| Formula | Space group | Theory | Result |
|---|---|---|---|
| Ca2Zn6Ge3 | P-62m | r²SCAN | volume 18.6 Å³ per atom |
| MgPtCd2 | Fm-3m | r²SCAN | ratio of the second-greatest to the greatest of the three principal plasma energies 1 |
| LiTl2GaF6 | Fm-3m | HSE | theoretical least direct gap 5.36 eV |
| LuIr3Be2 | P6/mmm | r²SCAN | energy of formation -0.69 eV per atom |